Computed values

Task: estimate the HISS result for tetragonal Mn4Co3Ni (No. 123).
Answer: average DOS within approximately ±0.2 eV of the Fermi level 0.330 states/eV per atom, spin polarization near E_F -23.48 % and max. atomic spin moment m_s 4.278 Bohr magnetons